| Compound | Space group | System | Method | r²SCAN electrosorption potential of OH [V] | DFT-r2SCAN electrosorption valency of *OH |
|---|---|---|---|---|---|
| Pt3Ge | C2/m | pH: 0 | r2SCAN meta-GGA | 0.38 | -1.0 |